Calculated properties

manganese thiophosphate (C2/m) was studied in HSEsol (remark: in its own antiferromagnetic order), where its net magnetization equals 0.00 μB/atom.
Within optB88-vdW, AuBe5-type ZrNi5 is found to have a net magnetization of 0.00 μB/atom.
Within revPBE+D3, Heusler Ni2HfGa is found to have a net magnetization of 0.00 μB/atom.
Within BLYP, caesium manganese bromide (P63/mmc) (remark: in its own antiferromagnetic order) is found to have a net magnetization of 0.00 μB/atom.
Within rVV10, L12 Fe3Pt (Pm-3m) is found to have a net magnetization of 2.09 μB/atom. Measurements on it find a saturation moment per atom of 2.24 μB (Cu3Au type, 0 K, ordered state).
Tb3Fe5O12 (Ia-3d) was studied in RPBE (remark: 4f moments left out), where its net magnetization equals 0.25 μB/atom. Measurements on Tb3Fe5O12 (Ia-3d) find a saturation moment per atom of 0.91 μB (garnet, saturation moment at 0 K).
Within r²SCAN+U+rVV10, CdCl2-type nickelous chloride (remark: in its own antiferromagnetic order) is found to have a net magnetization of 0.00 μB/atom.
Co4Nb2O9 (P-3c1) was studied in DFT-r2SCAN (remark: in its own antiferromagnetic order), where its net magnetization equals 0.00 μB/atom.